DFT results

HSE gives trigonal GaIn3P3As (#156) (remark: doubtful: it includes the strain energy of another functional's geometry) an energy of formation of -0.33 eV/atom.

GGA-PBEsol gives cubic Ru3Ti (#221) (remark: doubtful) a shear modulus (Hill average) of 117.7 GPa, a Poisson's ratio (Hill average) of 0.312, a longitudinal speed of sound in a polycrystal of 6.378 km/s, a transverse speed of sound in a polycrystal of 3.334 km/s and an elastic Debye temperature of 463.4 K.

TASK gives trigonal Ti2ZrSr3O9 (#164) a mean electron mass of 0.70 m_e.

GGA-PBEsol predicts that MnCo4Pt (P2/m) (+4.5% uniaxial strain along [100]) has a net moment of 1.66 μB/atom.

HSE predicts that orthorhombic GaPtMo (#65) (-1% strain applied along the [100] axis) (remark: doubtful: it relaxed to a cell whose proportions differ from the given one's by over 8%) has a density of states within about 0.2 eV of the Fermi level of 0.254 states/eV per atom, an energy relative to the unstrained cell of 0.157 meV/atom and a uniaxial stress, positive in tension of -0.652 GPa.

r²SCAN predicts that CoPd2IrGe8 (C2) (at 9 GPa) has a volume of 15.3 Å³/atom.

r²SCAN predicts that Ru4IrPtNi2Al8 (Fmm2) has an energy of formation of -0.86 eV/atom.

rigid-ion Morse (force field) predicts that rhombohedral SnZn2GeO6 (#146) (remark: without LO-TO splitting) has a top optical phonon of 842 cm-1.